Computed values

r²SCAN run on Zr2BP (space group Cmcm) finished: bulk modulus B = 125 GPa
GGA-PBEsol run on trigonal Ni-Pd-Cu-Sn compound Ni₂PdCuSn₄ (space group P3̄m1) finished: calculated energy band gap = 0.00 eV
HSE run on tetragonal Sr-Zn-In compound SrZnIn₃ (space group I4mm) finished: mean density of states in a window of roughly ±0.2 eV centred on EF = 0.231 states/eV per atom
SevenNet-0 (machine-learned potential) run on monoclinic Li₂US₃ (lithium uranium sulfide) (space group C2/m) finished: E_form = -1.39 eV atom⁻¹